Simulation summary

- triclinic Cd4Hg2S3Te3 (P1), neutral Te_Cd defect (site 2 of 4), 24-atom cell, from the pure elements: HSE06 hybrid DFT (remark: doubtful: it includes the strain energy of another functional's geometry) energy of formation 2.9 eV
- HBiSe2O6, two-dimensional structure: optB86b-vdW calculated largest eigenvalue gap in the neighborhood of the Fermi level 3.936 eV, calculated energy of the lowest unoccupied state relative to the highest occupied state 3.936 eV
- Sc4Pt2Ag (R-3m), (0001) surface, 22.2 Å film: DFT (PBEsol) work function 2.8 eV
- tetragonal ScNbSi (P4/nmm), neutral Va_Sc defect, 24-atom cell: PBEsol+DMFT largest paramagnetic-state d-shell local moment at long times 0.092 μ_B, highest instantaneous on-site magnetic moment of the d electrons 1.722 μ_B